Calculated properties

rutile (TiO2), Os_Ti defect, charge +2, spin 1, about C2h symmetry, nucleus: O with 1 Os at 1.87 Å and 2 Ti at 2.09 to 2.10 Å, 1.87 Å from the atom with the most spin, mean of 2 alike by r²SCAN on HSE06 geometries (remark: in a test radical the isotropic part was over 25% off the all-electron value) → isotropic hyperfine parameter a for ¹⁷O -4.72 MHz, anisotropic part b of the ¹⁷O hyperfine interaction (A∥ = a_iso + 2b) -7.64 MHz